Zn4BeS5 (zinc beryllium sulfide) (space group I-4m2) / r2SCAN / calculated smallest valence-to-conduction band separation at the same k-point 3.10 eV
LiSiB (space group F-43m) / HSE06 / calculated smallest valence-to-conduction band separation at the same k-point 3.13 eV